When the reaction Ru(Me-amd)2(CO)2* → Ru(Me-amd)(CO)2* + Me-amd* on Ru(10-15) precovered with 17.7 Si per nm² (1.69 nm² cell, Me-amd: N,N'-dimethylacetamidinate) is calculated with harmonic transition-state theory on rev-vdW-DF2 (remark: this method missed its lab check on clean surfaces' barriers; the surface itself rearranges; the layer is metastable; DFT didn't follow the whole path), the log10 k_f(200 °C) in s⁻¹ is 8.7, the log10 k_f(300 °C) in s⁻¹ is 9.2, the log10 k_f(400 °C) in s⁻¹ is 9.6 and the log10 of the reactive uptake coefficient per gas-surface collision at T = 300 °C is 0.0.
When the Ru_Ti defect in rutile (TiO2) (charge +1, spin 3/2, about D2h symmetry, nucleus: O with 1 Ru at 1.96 Å and 2 Ti at 1.99 Å, 1.96 Å from the atom with the most spin, mean of 2 alike) is calculated with DD-PBE0 on HSE06 geometries, the isotropic ¹⁷O hyperfine constant A_iso is -0.17 MHz, the axial component of the ¹⁷O hyperfine tensor, (A∥ − A_iso)/2 is 2.66 MHz, the ¹⁷O C_Q is -4.14 MHz and the Voronoi atomic spin population ρ is 0.088 electrons.
When NbOI2-type NbOFCl monolayer, Cl/F bridge-ordered, metals dimerized across Cl (antipolar form, alternate rows of cells reversed, at the polar phase's lattice) is calculated with GGA-PBEsol (remark: not checked against measurements), the total energy with respect to the polar structure is -7.8 meV per 8-atom cell.
We ran r2SCAN+rVV10 on polar orthorhombic (Pca21) ZrO2 with Zn on 3.12% of the cation sites and W on 3.12% of the cation sites (cell relaxed to zero stress, single Zr30ZnWO64 SQS, all units switched together through Pbcm, oxygen penetrating the cation planes) (remark: this method missed its lab check; real films switch at far lower fields) and found that its E_c,int from the path's maximum slope, forward direction is 13.5 MV/cm and its E_c,int from the path's maximum slope, backward direction is 13.5 MV/cm.
We ran TASK on Ga replacing As near the interface between a HfO2 overlayer and GaAs(110) (depth 3.1 Å into GaAs from interface 1 (top GaAs(110)/HfO2 interface), bonded to 4 Ga) (remark: one site in one model; a metastable level in HSE06; the same calculation in HSE06 missed its lab check) and found that its 0/-1 trap level above the GaAs valence band edge is 0.58 eV and its -1/-2 trap level above the GaAs valence band edge is 0.52 eV.
When the reactant complex of the gas-phase oxidative addition RhCl(CO) + HBr → RhHBrCl(CO) (triplet) is calculated with PW6B95-D3(BJ)//ωB97X-D3(BJ) (remark: not checked against measurements), the enthalpy minus the summed enthalpies of the isolated reactants, all at 298 K is -46.1 kJ mol⁻¹.
We ran r2SCAN+rVV10 on the reaction Hf-O + HBr → Hf-Br + H-O of one molecule with one Hf-O bond in amorphous Hf2Si2O5N2 network (at one 2.02 Å bond picked for a low transition state, with the attacked Hf bonded to 3 O and 2 N, and the leaving O to 1 Si and 1 Hf at an angle of 104° to the bond) (remark: a learned potential made the glass) and found that its zero-point energy correction to the pre-reaction complex energy (relative to the free gas and the empty glass) is 0.06 eV.
We ran r²SCAN on Os diffusion via vacancies in OsAl (Pm-3m) (self-diffusion, chemical potentials bounded by the elemental phases or spontaneous vacancy formation, competing compounds not considered) (remark: this method missed its lab check; an upper bound; diffusion in real samples may be far faster) and found that its activation energy of diffusion with equilibrium vacancies, Os-rich is 4.29 eV and its activation energy of diffusion with equilibrium vacancies, Al-rich is 3.40 eV.
When the gas-phase dissociative electron attachment e⁻ + TiPh(OMe)3 → TiPh(OMe)2⁻ + OCH3 is calculated with PBE0-D3(BJ)//ωB97X-D3(BJ) (remark: not checked against measurements), the E_th (thermochemical, 0 K) is 3.54 eV.
We ran r2SCAN+rVV10 on Cu at the coincidence interface of Rh(111) with two sheets of graphene (most compressed Rh site substituted, 1 solute/0.81 nm², supercell of 13:16 surface cells, relative rotation 13.9°, strain in graphene -1.6% and -1.6%) (remark: not checked against measurements; an idealized interface, with no sites tried inside the graphene) and found that its E_seg relative to a substitutional site in bulk Rh (negative if bound) is -0.19 eV.
We ran ωB97X-D3(BJ) on the SiH2F2 + H2 → SiH3F + HF TS (protolysis, gas phase) (S = 0 pathway) and found that its Si-F distance (breaking bond) is 1.93 Å, its Mayer bond order of the breaking Si–F bond is 0.54, its length of the breaking H–H bond is 0.97 Å, its Mayer bond-order index for the dissociating H-H bond is 0.45, its length of the forming Si–H bond is 1.68 Å and its MBO of the forming Si–H bond is 0.50.
When an O atom (bonded to 1 In, 1 Ga and 1 Zn; 2.92 Å from the defect) at an O vacancy holding one H (charge -1; as H on metal; the missing O was bonded to 2 In and 2 Zn; nearest metals In at 2.2 Å, In at 2.3 Å, Zn at 2.4 Å, Ga at 2.9 Å and Zn at 3.0 Å) in amorphous indium gallium zinc oxide with an atomic ratio of In:Ga:Zn = 2:1:3 is calculated with LAK on r2SCAN geometries (remark: such values missed their lab check; a learned potential made the glass; it may ionize in a larger cell; metals trap two of the electrons, and in HSE06 such forms are almost never as stable as charge +1), the C_Q(¹⁷O) is 4.40 MHz.